DFT results

compound  system  functional  remark  result
a-InGaZnO₄ (low density, 4.75 g/cc)  O atom (bonded to 1 In and 2 Ga; 3.91 Å from the defect) at an O vacancy holding one H (charge -1; as H on metal; the missing O was bonded to 1 In and 3 Zn; nearest metals Zn at 1.7 Å, In at 2.0 Å, Zn at 2.3 Å, Zn at 3.1 Å and Zn at 3.2 Å)  r2SCAN  such values missed their lab check; a learned potential made the glass; it may ionize in a larger cell; metals trap two of the electrons, and in HSE06 such forms are almost never as stable as charge +1  C_Q(¹⁷O) 5.02 MHz; electric field gradient asymmetry parameter 0.59
amorphous In-Ga-Zn oxide (In:Ga:Zn = 2:2:1)  O atom (bonded to 2 In and 1 Ga; 3.06 Å from the defect) at interstitial H (charge -1; as a hydroxyl; nearest metals Ga at 2.5 Å, In at 2.7 Å, Ga at 3.2 Å, In at 3.2 Å and Ga at 3.5 Å)  r2SCAN  such values missed their lab check; a learned potential made the glass; it may ionize in a larger cell; metals trap two of the electrons, and in HSE06 such forms are almost never as stable as charge +1; includes a lasting rearrangement of the glass  C_Q(¹⁷O) 5.08 MHz; electric field gradient asymmetry parameter 0.79
amorphous In-Ga oxide (In:Ga = 1:1)  O atom (bonded to 1 In and 2 Ga; to 2 In and 2 Ga without the defect; 3.88 Å from the defect) at interstitial H (charge -1; as a hydroxyl; nearest metals In at 2.4 Å, In at 2.5 Å, Ga at 2.8 Å, In at 2.9 Å and In at 3.0 Å)  HSE06 on r2SCAN geometries  such values missed their lab check; a learned potential made the glass; it may ionize in a larger cell; metals trap two of the electrons, and in HSE06 such forms are almost never as stable as charge +1; includes a lasting rearrangement of the glass  C_Q(¹⁷O) 4.46 MHz
amorphous multicomponent oxide with In, Ga and Zn cations in a mole ratio of 2:1:1  O atom (bonded to 3 In and 1 Ga; 2.74 Å from the defect) at an O vacancy holding two H (charge 0; as two H on metals; the missing O was bonded to 3 In and 1 Zn; nearest metals In at 2.0 Å, In at 2.2 Å, In at 2.3 Å, Zn at 3.1 Å and Ga at 3.6 Å)  LAK on r2SCAN geometries  such values missed their lab check; a learned potential made the glass  C_Q(¹⁷O) 2.39 MHz
amorphous multicomponent oxide with In, Ga and Zn cations in a mole ratio of 1:3:2  O atom (bonded to 2 Ga and 1 Zn; 2.59 Å from the defect) at an O vacancy holding one H (charge +1; as H on metal; the missing O was bonded to 3 Ga; nearest metals Ga at 1.7 Å, Ga at 2.0 Å, Ga at 2.2 Å, Ga at 3.5 Å and Ga at 3.5 Å)  r2SCAN  such values missed their lab check; a learned potential made the glass  C_Q(¹⁷O) 5.98 MHz; electric field gradient asymmetry parameter 0.70